Task: estimate the r2SCAN, for the best-conducting or the mean polarisation result for cubic KMoO3 in Pm-3m, no. 221 (wavelength: 1064, thickness: 10).
Answer: energy of the lowest plasmon for the best-conducting or the mean polarisation 2.15 eV